Simulation summary

r²SCAN run on WMn5 (space group F-43m) finished: EFG V_zz (W) = -6.05 ×10²¹ V/m², quadrupole asymmetry parameter for tungsten = 0.00
r2SCAN+rVV10 run on BaIrAs (space group P213) finished: imaginary part of the interband dielectric function at 3 eV = 12, imaginary part of the interband dielectric function at 5 eV = 5.4